Calculated properties

r2SCAN+rVV10 run on Pnma GeS (100)/P4̄m2 AlInP₂ (100) [zincblende (110)] interface finished: work of separation per unit area = 0.409 J/m², shortest nearest-neighbor distance across the interface = 2.38 Å, interface dipole = -0.281 eV
r2SCAN+rVV10 run on P3̄m1 BaMg₂P₂ (101̄1)/P3̄m1 MgAl₂C₂ (101̄1) interface finished: work of separation per unit area = 0.823 J/m², shortest nearest-neighbor distance across the interface = 2.22 Å, interface dipole = -0.500 eV
r2SCAN+rVV10 run on P3̄m1 Ge₂As₂Te₅ (0001)/P2/c InTaO₄ (010) interface finished: work of separation per unit area = 0.469 J/m², shortest nearest-neighbor distance across the interface = 2.92 Å, interface dipole = -0.709 eV
r2SCAN+rVV10 run on Fm-3m Al(111) on I-42d CuInTe2(110) (remark: this method failed a lab check: work of separation) finished: work of separation per unit area = 0.691 J/m²